Computed values

Task: estimate the r²SCAN result for Mn₃Si (space group No. 221).
Answer: crystallographic density Dx 6.367 g cm⁻³, mean distance to the closest neighbouring atom 2.610 Å, unit cell dimension a 3.692 Å and average distance from the Si site to its 12 nearest neighbors 2.610 Å
Measurements on Mn3Si (low temperature form, Fm-3m) find a density of 6.71 g/cm³ (pycnometry).

Q: What does r²SCAN give for half-Heusler NiScSb?
A: The crystallographic density Dx is 6.645 g cm⁻³, the mean distance to the closest neighbouring atom is 2.635 Å, the unit cell dimension a is 6.085 Å and the average distance from the Sc site to its 4 nearest neighbors is 2.635 Å.
Experimentally, NiScSb (F-43m) has a = 6.065 Å (MgAgAs type (half-Heusler)).

Task: estimate the rev-vdW-DF2 result for VH₄ (space group No. 66).
Answer: crystallographic density Dx 3.336 g cm⁻³, mean distance to the closest neighbouring atom 1.697 Å, unit cell dimension a 3.177 Å, cell length b 5.563 Å, lattice parameter c 6.194 Å and average distance from the V site to its 4 nearest neighbors 1.730 Å

Q: What does r²SCAN give for MoZrGe₄ (space group No. 22)?
A: The crystallographic density Dx is 7.935 g cm⁻³, the mean distance to the closest neighbouring atom is 2.631 Å, the unit cell dimension a is 5.028 Å, the cell length b is 8.866 Å, the lattice parameter c is 8.970 Å and the average distance from the Zr site to its 10 nearest neighbors is 2.845 Å.